Computed values

Ba$_{4}$GeTe$_{2}$ (I$\bar{4}$2d, #122) was studied in HSE06, where its calculated E$_{gap}$ equals 1.05 eV.